YGaAl<sub>3</sub>N<sub>5</sub> in Imm2, (100)-plane biaxial strain: +1.5%, cell clamped out of plane by GGA-PBEsol -> calculated minimum vertical band gap 2.080 eV
In<sub>4</sub>P<sub>2</sub>AsSb in P-4m2 by HSE -> calculated minimum vertical band gap 0.521 eV
CaSiTeO<sub>6</sub> in P-6c2, +4.5% [0001] uniaxial strain, lateral dimensions fixed by revM06 -> calculated minimum vertical band gap 7.586 eV
SnGeSTe in R3m, +1.6% biaxial strain in the (0001) plane by HSE (remark: doubtful: the k-points may have missed a band edge, or a crossing of bands) -> calculated minimum vertical band gap 0.392 eV